Calculated properties

CO/TiC(100) adsorption system with a bare substrate, associative (non-dissociative) adsorption at 0.82 nm⁻² by RPBE → shortest interfacial C–C bond (adsorbate–surface) 1.32 Å